According to optB88-vdW, As at the S position (As_S) in a sheet of Hf3Se5S (substitution level 1/4) (remark: doubtful) has a work function of 6.01 eV. According to PBE+D3, a tetragonal PbBaO3(100) slab [I4/mcm, #140] (film thickness 9.0 Å) has an ionization potential (IP) of 5.97 eV. At the HSE06@PBE level, a sheet of Bi2Sb2TeSe5 shows a calculated VBM–CBM gap of 1.09 eV. At the PBE+D3(BJ) level, a sheet of Bi5SbSeTe8 shows an ionization potential (IP) of 5.25 eV. At the revPBE level, Zn at the As position (Zn_As) in ordered Fe2As0.5P0.5 [P4mm, #99] (with 25% zinc) (remark: not the ground state) shows a density of states within about 0.4 eV of the Fermi energy of 0.959 states/eV per atom, a spin polarization ratio near the Fermi energy of -60.02 %, a net spin magnetization integrated over the cell of 27.45 μ_B and a maximum local spin moment of 2.316 μ_B. At the r2SCAN level, a neutral Rb vacancy (V_Rb) (next to 4 F and 2 H) in ordered Rb1.5K0.5HF [I4/mmm, #139] (32-atom simulation cell, with respect to the elemental phases) shows a ΔE_f of 3.67 eV. At the r2SCAN+D3(BJ) level, ordered Na0.5Li0.5Ba0.25Sr0.75H3 [P-4m2, #115] (remark: doubtful: it includes the strain energy of another functional's geometry) shows an E_mix (ref. NaLiBa2H6 and NaLiSr2H6, both Fm-3m) of 3.719 meV atom⁻¹. According to PBEsol, Co at the Ni position (Co_Ni) in NiPd [R-3m, #166] (with 25% cobalt) has a density of states within about 0.4 eV of the Fermi energy of 1.404 states/eV per atom, a spin polarization ratio near the Fermi energy of -65.05 %, a net spin magnetization integrated over the cell of 5.381 μ_B and a maximum local spin moment of 1.962 μ_B. At the PBEsol level, GeSi5C5Sn [Cm, #8] shows a lattice parameter a of 12.29 Å, a b-axis lattice constant of 3.228 Å and a lattice constant c of 7.955 Å. According to PBEsol, an ordered Ta0.5Nb0.5As0.5P0.5(010) slab [Imm2, #44] (film thickness 10.2 Å) has a surface energy γ of 2.79 J/m^2. According to PET-OMAD-S (machine-learned potential), K3NaIn4Te8 [P422] has a cell volume per atom of 32.4 Å³ per atom. At the rev-vdW-DF2 level, a neutral S vacancy (V_S) in ordered W0.5Mo0.5S0.5Te1.5 [P3m1, #156] (supercell of 24 atoms) shows a calculated energy of the lowest unoccupied state relative to the highest occupied state of 0.150 eV. According to PBE+D3(BJ), a free-standing 2D crystal of SnHfS2Se2 [P2/m, #10] (3 layers thick) has a work function of 5.93 eV. At the rev-vdW-DF2 level, Fe at the Ta position (Fe_Ta) in TaWTe4 [P-6m2, #187] (substitution level 1/4) (remark: doubtful) shows a density of states within about 0.4 eV of the Fermi energy of 0.231 states/eV per atom. According to LDA, NiAs-type PtBi [P63/mmc] has an E_form of -0.27 eV per atom. At the PET-MAD-S 1.6+D3(BJ) (machine-learned potential) level, BiSbS2I2 [Pmc21, #26] (remark: without LO-TO splitting) shows a maximum zone-center phonon frequency (no LO-TO splitting) of 311 cm⁻¹. According to PBEsol, an AgLiCl2(11-20) slab [R3m, #160] (film thickness 4.0 Å) has a calculated smallest valence-to-conduction band gap at the same k-point of 3.336 eV. According to r2SCAN+D3(BJ), ordered WS1.5Te0.5 [Pmc21, #26] has a calculated smallest valence-to-conduction band gap at the same k-point of 1.459 eV. According to r2SCAN, the (11-20) surface of Ga2AlAs3 [P3m1] (4.0 Å film) has an E_vac − E_CBM of 3.60 eV. At the PBE+D3 level, a free-standing 2D crystal of BiSbI6 [R3, #146] (2 layers thick) shows a hole effective mass (harmonic mean over directions) of 2.337 m_e. According to PBE+D3(BJ), C at the N position (C_N) in Zn2NCl [P3m1, #156] ((0001) biaxial strain ε_∥ = +2% (ordered-cell indexing), 25% C) has a lattice parameter a of 3.513 Å, a lattice constant c of 6.484 Å, an average distance from the dopant site to its 4 nearest neighbors of 2.011 Å and a per-atom volume change ΔV/V_0 of 1.288 %. According to PBE, a neutral Si vacancy (V_Si) (site 3 of 3) in ordered Ni2Ge0.25Si0.75 [Pm, #6] (24-atom simulation cell, with respect to the elemental phases) (remark: doubtful: it includes the strain energy of another functional's geometry) has a ΔE_f of 1.79 eV. At the PET-OMat-S (machine-learned potential) level, SnGe2SeTe2 [P3m1, #156] (remark: without LO-TO splitting) shows a maximum zone-center phonon frequency (no LO-TO splitting) of 172 cm⁻¹. According to PBE, TaZr3Si2Ge2 [Fmmm, #69] has a mean nearest-neighbour (NN) distance of tantalum for a coordination number of 4 of 2.718 Å.